Simulation summary

Within GLLB-SC, AgGaSeTe (space group Cc, monoclinic) (+2.4% (001) biaxial strain) is found to have a mean electron mass of 0.07 m_e. TiMoH (space group Cm, monoclinic) was studied in DFT-PBE, where its energy of formation equals -0.1 eV/atom. AlSiGeTaO8 (space group I-4m2) (+0.5% biaxial strain in the (001) plane) was studied in GLLB-SC, where its calculated smallest direct gap equals 6.596 eV. Within rev-vdW-DF2, Ti2SSe3 (space group P3m1) (on the lattice of Mo2SSe3) is found to have a density of states within about 0.4 eV of the Fermi level of 0.468 states/eV per atom.